Computed values

HSE06 hybrid DFT predicts that V1 W1 (space group Fd-3m, No. 227) has an average DOS within approximately ±0.2 eV of the Fermi level of 0.774 states/eV per atom, an average Fermi velocity of 5.878 10⁵ m/s and a ΔE relative to Cmmm of 5.42 meV per atom.
LDA (VWN) predicts that Ca1 Pd5 Si1 (space group P4/mmm, No. 123) has an average DOS within approximately ±0.2 eV of the Fermi level of 0.337 states/eV per atom.
r2SCAN meta-GGA gives Cs1 Hg1 Li1 Se2 (space group I-4m2, No. 119) an electron effective mass m* of 0.19 m0.
PET-OMat-S+D3(BJ) (machine-learned potential) gives S1 Se1 Si1 (space group P2/m, No. 10) a cell volume per atom of 19.8 Å^3/atom.